r2SCAN meta-GGA predicts that a neutral missing Sn atom in SnY5Si2 in I4/mcm (32-atom cell, μ_i = μ_i(pure element)) has an E_f of 4.1 eV.
DFT-LDA predicts that a neutral missing As atom in Ag3Rb2CsAs2 in R-3m (32-atom cell, μ_i = μ_i(pure element)) (remark: doubtful: it includes the strain energy of another functional's geometry) has an E_f of 2.5 eV.
HSE06 hybrid DFT gives the (11-20) surface of Ti2Cr2C3N in R-3m (4.4 Å film) a DOS near E_F (about ±0.2 eV) of 0.288 states/eV per atom.
r2SCAN+SOC gives In3PdIr2Mg3(10-10) surface in P-62m (film 13.3 angstroms in thickness) a surface formation energy of 1.3 J/m2.
DFT (PBEsol) gives MoWTa3(110) surface in C2/m (film 8.6 angstroms in thickness) an electron work function of 4.4 eV.
r2SCAN meta-GGA gives AuRhMg2(110) surface in Fm-3m (film 8.9 angstroms in thickness) an electron work function of 4.2 eV.
r2SCAN+SOC gives Sc4ZrPd5 in P4/mmm a theoretical bandgap of 0.0 eV.
DFT (PBEsol) predicts that V3Mn2Co in P4/mmm has a C13 of 170.9 GPa, a C33 of 396.1 GPa, a C44 of 90.08 GPa, a maximum spin magnetic moment on a single atom of 1.097 Bohr magnetons, a polycrystalline Poisson's ratio ν (Hill average) of 0.317 and a polycrystalline P-wave velocity of 7.102 km s⁻¹.